Calculated properties

According to ωB97X-D3(BJ), the initial complex of In(CH₃)₂F with Al(CH₃)₃ on the gas-phase ligand-exchange pathway to In(CH₃)₃ + Al(CH₃)₂F (calculated as a singlet) has a distance between the In and F atoms whose bond is broken in the reaction of 1.98 Å, a Mayer bond order of the reaction's scissile In–F bond of 0.78, a distance between the Al and C atoms whose bond is broken in the reaction of 2.17 Å, a Mayer bond order of the reaction's scissile Al–C bond of 0.59, an In-C bond distance (bond that forms during the reaction) of 2.31 Å and a Mayer bond order of the In–C bond formed in the reaction of 0.52.
According to ωB97X-D3(BJ), RhF₆ + In(CH₃)₃ → Rh(CH₃)F₅ + In(CH₃)₂F (gas-phase ligand exchange) has a r(In–F) for the bond formed in the second product of 1.98 Å, a Mayer bond order of the new In-F bond in the second product of 0.78 and a Hirshfeld atomic charge of In in the second reaction product of 0.68 e.